Computed values

compound  symmetry  case  method  result
Y3PtIn3Sn2  #189  neutral vacancy on the In sublattice, In-rich conditions  DFT (r2SCAN)  energy of formation with atoms fixed at their unrelaxed positions 0.90 eV; ΔM_tot 0.0 Bohr magnetons
SmMoO4Cl  #12  neutral vacancy on the Sm sublattice, Sm-rich conditions  DFT (r2SCAN)  energy of formation with atoms fixed at their unrelaxed positions 15.93 eV
Ti5Mn4Au  P4/mmm  neutral Au vacancy, Au-rich  DFT (r2SCAN)  energy of formation with atoms fixed at their unrelaxed positions 1.89 eV; ΔM_tot 0.5 Bohr magnetons
tetragonal tin monophosphide  -  neutral vacancy on the P sublattice, P-rich conditions  DFT (r2SCAN)  energy of formation with atoms fixed at their unrelaxed positions 1.34 eV